[GGA-PBEsol] lanthanum cobaltite (space group Pnma), (001) face, 5.4 Å slab: average DOS within approximately ±0.2 eV of the Fermi level = 0.484 states/eV per atom
[HSEsol] Pd7V (space group I4/mmm), (100) face, 7.7 Å slab: average DOS within approximately ±0.2 eV of the Fermi level = 0.471 states/eV per atom
[r2SCAN+D3(BJ)-ATM+SOC] Y2BiTe (space group R-3m), (11-20) surface, 8.7 Å film: average DOS within approximately ±0.2 eV of the Fermi level = 0.612 states/eV per atom
[HSE] MoTiV2 (space group Fm-3m): average DOS within approximately ±0.2 eV of the Fermi level = 1.407 states/eV per atom, Fermi velocity averaged over the Fermi surface = 4.386 10⁵ m/s
[HSE] Hf2Zn (space group I4/mmm), (100) face, 11.2 Å slab: average DOS within approximately ±0.2 eV of the Fermi level = 0.692 states/eV per atom
[GGA-PBEsol] Ca2GaSi (space group Amm2), (010) face, 8.8 Å slab: average DOS within approximately ±0.2 eV of the Fermi level = 0.482 states/eV per atom
[HSE] Ni5Pd7, (100) film, ≈11 Å thick, Ni → Au substitution at the outermost Ni sites (remark: doubtful: the cells may be in different spin or electronic states, so their differences needn't come from the stated change): average DOS within approximately ±0.2 eV of the Fermi level = 0.321 states/eV per atom, spin polarisation in the vicinity of the Fermi level = -26.64 %, maximum local spin moment = 1.429 Bohr magnetons
[mBEEF] AsCaHMn (space group P4/nmm), (100) face, 5.7 Å slab: average DOS within approximately ±0.2 eV of the Fermi level = 0.198 states/eV per atom, spin polarisation in the vicinity of the Fermi level = 2.21 %, maximum local spin moment = 3.421 Bohr magnetons
[r2SCAN+D3(BJ)] Al3IrLa (space group I4mm), (100) face, 4.3 Å slab: average DOS within approximately ±0.2 eV of the Fermi level = 0.585 states/eV per atom
[r²SCAN] ditantalum silicide (space group I4/mcm), (100) face, 9.2 Å slab: average DOS within approximately ±0.2 eV of the Fermi level = 0.783 states/eV per atom
[r²SCAN] CaGaPdZn (space group R3m), (11-20) face, 6.5 Å slab: average DOS within approximately ±0.2 eV of the Fermi level = 0.426 states/eV per atom
[optPBE-vdW] CrMoNb6 (space group I4/mmm), (100) face, 6.8 Å slab: average DOS within approximately ±0.2 eV of the Fermi level = 1.200 states/eV per atom, spin polarisation in the vicinity of the Fermi level = -1.34 %, maximum local spin moment = 1.451 Bohr magnetons
[r2SCAN+rVV10] LaSb (space group P4/mmm), (110) surface, 17.5 Å film (remark: doubtful): average DOS within approximately ±0.2 eV of the Fermi level = 0.380 states/eV per atom
[HSE] Ba2MgSr8 (space group C2/m), (110) face, 18.2 Å slab: average DOS within approximately ±0.2 eV of the Fermi level = 1.135 states/eV per atom
[vdW-DF] Mo2RhTi2 (space group I4/mmm): average DOS within approximately ±0.2 eV of the Fermi level = 0.482 states/eV per atom
[optB88-vdW] vanadium diselenide (space group P-6m2), sheet, 3-layer: average DOS within approximately ±0.2 eV of the Fermi level = 0.351 states/eV per atom, spin polarisation in the vicinity of the Fermi level = -61.93 %, maximum local spin moment = 1.006 Bohr magnetons